Formula & Symmetry & Case & Functional & VBM depth below vacuum [eV] \\
\hline
Na2SnO3 & C2/c & (001) surface, ending in half a plane of Na over 3 O, from the bulk band edges & HSE06 & 3.56 \\
CeHf$_3$O$_8$(010) surface & P-1 & top layer O, then O and O, from the bulk band edges & HSE06 & 8.05 \\